Computed values

cubic NiHfF6 (Fm-3m) by r2SCAN+U → net magnetization 0.00 μ_B/atom
orthorhombic Fe3Al2B2 (Cmmm) by DFT (r2SCAN) → net magnetization 0.00 μ_B/atom